Task: estimate the r2SCAN+U+rVV10 result for monoclinic Cl₆CsMgV (space group No. 5).
Answer: formation energy -1.91 eV/atom

Q: What does r2SCAN give for orthorhombic Ag₃GaSr₂ (space group No. 69)?
A: The formation energy is -0.31 eV/atom.

Task: estimate the r2SCAN result for orthorhombic Fe₅Hf₆Ni (space group No. 71).
Answer: formation energy -0.18 eV/atom

Task: estimate the r2SCAN result for hexagonal Al₃PdSc₃Sn₂ (space group No. 189).
Answer: formation energy -0.69 eV/atom